O at the symmetric Σ11 (332)[11̄0] tilt GB in face-centered cubic Cu, 0.83 solute atoms per nm² by PBEsol (remark: the same calculation in r2SCAN missed its lab check) -> strongest-binding-site segregation energy, relative to the most stable site in bulk Cu (negative if bound) -1.06 eV